{"compound": "cubic BN (boron nitride)", "space_group": "F-43m", "system": "30° Shockley partial dislocation, b = 1/6⟨112⟩, ξ ∥ ⟨110⟩, (111) glide plane, most favourable core geometry identified, periodic array of dipoles with cores spaced 12 Å", "method": "HSE06 on r2SCAN geometries", "remark": "this method missed its lab check; the cell has little or no gap, so it may not be converged; an electronic state is unsure; bands overlap or are partly filled", "energy of the highest occupied state above the bulk valence band maximum, taken over both cores, for a bulk band gap of 5.79 eV [eV]": 2.22, "lowest unoccupied level relative to the bulk VBM (over both cores, bulk band gap 5.79 eV) [eV]": 2.22}
{"compound": "GaN", "space_group": "P63mc", "system": "threading edge (a-type) dislocation, Burgers vector 1/3⟨11-20⟩, line along [0001], glide plane (1-100), core structure: 8 ring, dipole array with cores 18 Å apart", "method": "HSE06 on r2SCAN geometries", "remark": "this method missed its lab check", "highest occupied electronic state referenced to the bulk valence band edge (bulk E_g = 3.21 eV) [eV]": 0.47, "lowest empty electronic level referenced to the bulk E_v (E_g,bulk = 3.21 eV) [eV]": 2.84}
{"compound": "cubic AlP (aluminum monophosphide)", "space_group": "F-43m", "system": "90° Shockley partial dislocation, Burgers vector 1/6⟨112⟩, line along ⟨110⟩, glide plane (111), core structure: glide set, with the single-period reconstruction, dipole array with cores 19 Å apart", "method": "HSE06 on r2SCAN geometries", "remark": "this method missed its lab check; the cell has little or no gap, so it may not be converged", "energy of the highest occupied state above the bulk valence band maximum, taken over both cores, for a bulk band gap of 2.28 eV [eV]": 1.24, "lowest unoccupied level relative to the bulk VBM (over both cores, bulk band gap 2.28 eV) [eV]": 1.58}
{"compound": "cubic GaSb (gallium(III) antimonide)", "space_group": "F-43m", "system": "screw-oriented perfect dislocation, b = 1/2⟨110⟩, ξ ∥ ⟨110⟩, most favourable core geometry identified, periodic array of dipoles with cores spaced 21 Å", "method": "dielectric-dependent r2SCAN hybrid on r2SCAN geometries", "remark": "the same calculation in HSE06 missed its lab check", "highest occupied electronic state referenced to the bulk valence band edge (bulk E_g = 0.7 eV) [eV]": 0.10, "lowest empty electronic level referenced to the bulk E_v (E_g,bulk = 0.7 eV) [eV]": 0.57}
{"compound": "GaAs", "space_group": "F-43m", "system": "Frank partial of vacancy type, Burgers vector 1/3⟨111⟩, line along ⟨110⟩, fault plane (111), lowest core structure found, dipole array with cores 18 Å apart", "method": "r²SCAN", "remark": "the same calculation in HSE06 missed its lab check", "energy of the highest occupied state above the bulk valence band maximum, taken over both cores, for a bulk band gap of 0.96 eV [eV]": 0.08, "lowest unoccupied level relative to the bulk VBM (over both cores, bulk band gap 0.96 eV) [eV]": 0.85}
{"compound": "cubic BAs (boron monoarsenide)", "space_group": "F-43m", "system": "screw-oriented perfect dislocation, Burgers vector 1/2⟨110⟩, line along ⟨110⟩, core structure: shuffle set, in the middle of a six-membered ring, dipole array with cores 17 Å apart", "method": "dielectric-dependent r2SCAN hybrid on r2SCAN geometries", "remark": "the same calculation in HSE06 missed its lab check", "highest occupied electronic state referenced to the bulk valence band edge (bulk E_g = 1.9 eV) [eV]": 0.16, "lowest empty electronic level referenced to the bulk E_v (E_g,bulk = 1.9 eV) [eV]": 1.32}
{"compound": "cubic CdTe (cadmium(II) telluride)", "space_group": "F-43m", "system": "30° Shockley partial dislocation, b = 1/6⟨112⟩, ξ ∥ ⟨110⟩, (111) glide plane, most favourable core geometry identified, periodic array of dipoles with cores spaced 22 Å", "method": "dielectric-dependent r2SCAN hybrid on r2SCAN geometries", "remark": "the same calculation in HSE06 missed its lab check", "energy of the highest occupied state above the bulk valence band maximum, taken over both cores, for a bulk band gap of 1.82 eV [eV]": 0.39, "lowest unoccupied level relative to the bulk VBM (over both cores, bulk band gap 1.82 eV) [eV]": 1.75}
{"compound": "hexagonal InN (indium mononitride)", "space_group": "P6_3mc", "system": "pure edge threading dislocation with b = 1/3⟨11-20⟩, Burgers vector 1/3⟨11-20⟩, line along [0001], glide plane (1-100), core structure: 4 ring, dipole array with cores 20 Å apart", "method": "r²SCAN", "remark": "the same calculation in HSE06 missed its lab check; the cell has little or no gap, so it may not be converged", "highest occupied electronic state referenced to the bulk valence band edge (bulk E_g = 0.08 eV) [eV]": 0.30, "lowest empty electronic level referenced to the bulk E_v (E_g,bulk = 0.08 eV) [eV]": 0.33}